Computed values

At the r²SCAN level, Au3TaSe4 (P-43m) shows a hole mass (harmonic mean over directions) of 0.434 m_e.

According to MGGAC, Cd4S2SeTe (Cm) has a hole mass (harmonic mean over directions) of 0.457 m_e.

According to r²SCAN, LaAlOTe2 (Pca21) has a hole mass (harmonic mean over directions) of 0.508 m_e, a shear modulus (Hill average) of 28.21 GPa, a Young's modulus (Hill average) of 71.25 GPa, a highest zone-centre vibration of the computed cell of 458.6 cm⁻¹, a Poisson's ratio (Hill average) of 0.263 and a longitudinal speed of sound in a polycrystal of 3.936 km/s.

At the GGA-PBEsol level, NaBeP (P4/nmm) shows a hole mass (harmonic mean over directions) of 0.360 m_e, a shear modulus (Hill average) of 38.08 GPa, a Young's modulus (Hill average) of 92.25 GPa, an elastic constant C11 of 137.3 GPa and an elastic constant C12 of 22.80 GPa.

At the v2-sregTM level, Be2LiGaSe4 (I-42m) shows a hole mass (harmonic mean over directions) of 0.453 m_e.

According to r²SCAN, Li2GeSeTe (P21/m) has a hole mass (harmonic mean over directions) of 0.809 m_e.

According to r²SCAN+rVV10, Be3CdSeTe3 (R3m) has a hole mass (harmonic mean over directions) of 0.380 m_e.

According to r²SCAN, Mg3ZnS2SeTe (Pm) has a hole mass (harmonic mean over directions) of 0.428 m_e, a highest zone-centre vibration of the computed cell of 334.4 cm⁻¹ and an energy of mixing from Zn4S2SeTe and Mg4S2SeTe in the Pm structure of -20.14 meV/atom.

At the HISS level, La4Ti4SiGeO18 (Cm) (remark: doubtful) shows a hole mass (harmonic mean over directions) of 2.393 m_e.

According to GGA-PBEsol, Rb2K2SeS (Pmn21) has a hole mass (harmonic mean over directions) of 1.518 m_e, a shear modulus (Hill average) of 9.41 GPa, a Young's modulus (Hill average) of 24.20 GPa, a highest zone-centre vibration of the computed cell of 184.7 cm⁻¹, an energy of mixing from RbKS and RbKSe in the Pnma structure of 3.001 meV/atom and a Poisson's ratio (Hill average) of 0.285.

According to v2-sregTM, RbKCsTiOF5 (Imm2) (remark: doubtful) has a hole mass (harmonic mean over directions) of 1.905 m_e.

At the GGA-PBEsol level, Cs2SI4Br2 (I4/mmm) (remark: doubtful: the gap is so narrow that the bands may be inverted) shows a hole mass (harmonic mean over directions) of 0.613 m_e.

At the GGA-PBEsol level, CaMgAsN3 (P21) shows a hole mass (harmonic mean over directions) of 2.373 m_e, a shear modulus (Hill average) of 57.70 GPa, a Young's modulus (Hill average) of 149.5 GPa, a highest zone-centre vibration of the computed cell of 819.7 cm⁻¹, an energy of mixing from Mg2AsN3 and Ca2AsN3 in the Cmc21 structure of -0.573 meV/atom and a Poisson's ratio (Hill average) of 0.296.

According to rVV10, La3Tl3Se2STe3 (Cm) has a hole mass (harmonic mean over directions) of 0.332 m_e.

At the rev-vdW-DF2 level, Pb2Cd3STe4 (R3m) shows a hole mass (harmonic mean over directions) of 1.854 m_e.

According to SCAN, SrGe2I6 (C2/m) has a hole mass (harmonic mean over directions) of 1.195 m_e.